First-principles data

Crystal  Symmetry  Theory  Remark  Energy of mixing from AgTl2AlF6 and AgIn2AlF6 in the Fm-3m structure [meV/atom]
AlInTlAgF$_6$  F$\bar{4}$3m, No. 216  HISS  doubtful: the cell and its end members may not have kept one structure  -0.053